Simulation summary

InGaSe3 [Cc] | MACE-MPA-0 (machine-learned potential) | GH: 14.40 GPa | isotropic Young's modulus in the Voigt–Reuss–Hill (VRH) scheme: 36.26 GPa | Poisson's ratio (Voigt–Reuss–Hill average): 0.259 | polycrystalline P-wave velocity: 3.018 km s⁻¹ | transverse wave speed cT in a polycrystalline solid: 1.721 km s⁻¹ | elastic Debye temperature θD: 185.8 K